B3LYP+D3(BJ) run on α-copper gallium oxide, (11-20) facet, 4.5 Å film finished: electron affinity = 3.3 eV
PBEsol run on ordered Mg0.5Zn0.5O (space group R-3m), (10-10) facet, 4.3 Å film finished: electron affinity = 3.2 eV
PBEsol run on CsCl-type CsBr (space group Pm-3m), (110) surface, 12.0 Å film finished: electron affinity = 1.3 eV
PBE run on stishovite (silica), (110) facet, 8.9 Å film finished: electron affinity = 4.3 eV; vs measured: SiO2 (amorphous): electron affinity 0.9 eV (298 K)
PBE+D3 run on antimony phosphate (SbPO4) (space group P2_1/m), (010) facet, 14.6 Å film finished: electron affinity = 3.2 eV
PBE run on BiSbBr6, 2D sheet finished: electron affinity = 4.3 eV
PBE run on ordered Hf0.5Ti0.5O2 (space group I-4m2), (100) facet, 3.9 Å film finished: electron affinity = 3.6 eV
PBEsol run on PbF2 (space group P41212), (001) surface, 12.1 Å film finished: electron affinity = 2.3 eV